Computed values

r²SCAN run on dizinc titanate (Zn2TiO4) (Fd-3m) finished: B/G = 2.90, longitudinal speed of sound = 7.10 km s⁻¹, transverse acoustic velocity = 3.45 km s⁻¹, mean acoustic wave velocity = 3.88 km s⁻¹, Debye characteristic temperature = 523 K, minimum lattice thermal conductivity κ_min = 1.6 W m-1 K-1
r²SCAN run on Ba3Sb2(PO4)4 (C2/c) finished: effective electron mass at 2° to the c direction = 3.7 m0, me*[010] = 29 m0, effective electron mass at 2° to the a* axis = 38 m0
r2SCAN+rVV10 run on K2Na3TlBr6 (C2/m) finished: mh at 11° to [001] = 0.74 m0, hole effective mass at 11° from the normal to the bc plane = 2.1 m0, hole effective mass along b = 4.0 m0
r²SCAN run on Cu2Au2In (C2/m) finished: optical dielectric constant (real part, 633 nm) = -11, imaginary relative permittivity (2nk) at 633 nm = 8.8
HSE run on Na3La2YS6 (C2/m) finished: calculated minimum direct energy gap = 3.55 eV, calculated electronic band gap Eg with SOC included = 3.35 eV
r²SCAN run on Zr2AlSi (Pmmn) finished: zirconium 4d density of states at the Fermi energy per eV per zirconium atom = 0.81, aluminum 3p density of states at the Fermi energy per eV per aluminum atom = 0.11, silicon 3p density of states at the Fermi energy per eV per silicon atom = 0.058
r²SCAN run on In5Sn2 (C2/m) finished: interband imaginary permittivity ε″ at 0.5 eV = 148, interband imaginary permittivity ε″ at 0.75 eV = 65, interband imaginary permittivity ε″ at 1 eV = 45, interband imaginary permittivity ε″ at 1.25 eV = 38, interband imaginary permittivity ε″ at 1.5 eV = 32, interband imaginary permittivity ε″ at 2 eV = 25
r²SCAN run on MnFeSi2 (P4/mmm) finished: B0 = 251 GPa
r²SCAN run on SrVCoAs2 (I-4m2) finished: average Bader volume of Sr = 19.4 Å³, average Bader volume of V = 11.5 Å³, average Bader volume of Co = 14.4 Å³, average Bader volume of As = 27.4 Å³
r²SCAN run on Cs2K2IrO4 (C2/m) finished: electric field gradient (EFG) Vzz at cesium nuclei = 15.6 ×10²¹ V/m², EFG asymmetry parameter η at the Cs site = 0.65, size of the Cs NMR quadrupolar coupling CQ = 1.29 MHz, highest Cs NQR frequency = 0.265 MHz, electric field gradient (EFG) Vzz at potassium nuclei = 4.03 ×10²¹ V/m², EFG asymmetry parameter η at the K site = 0.57
r²SCAN run on Pd3Cu2Ag (P4/mmm) finished: unscreened intraband plasma energy = 6.39 eV, smallest principal value of unscreened ħω_p = 5.77 eV, localised surface plasmon Q factor (−ε1/ε2) for 633 nm light = 0.45, solar-weighted absorptance of an optically thick sample = 34 %, T_lum (film thickness 10 nm) = 29 %, width of the photon-energy range with hyperbolic dispersion = 0.00 eV
r²SCAN run on CeRuH4 (Cmcm) finished: mean net atomic charge of Ce from Bader analysis = 1.79 e, mean net atomic charge of Ru from Bader analysis = -0.03 e, mean net atomic charge of H from Bader analysis = -0.44 e